DFT results

According to r²SCAN, BiFeO6Pb2 in #225 (remark: doubtful) has a total magnetic moment per atom of 0.49 Bohr magnetons per atom.